compound	symmetry	method	remark	formation energy referenced to the C2/m phases of Pb3Sn2S5 and Pb3Sn2Se5 [meV atom⁻¹]
Sn2Pb3Se4S	No. 8	LAK	doubtful: it includes the strain energy of another functional's geometry	-8.585